Calculated properties

crystal	space group	theory	calculated smallest direct gap [eV]
O5 Sb2	P2_1/c, monoclinic	B3LYP	2.093
Ge2 N2 O1	Imm2, orthorhombic	PBE+U	3.258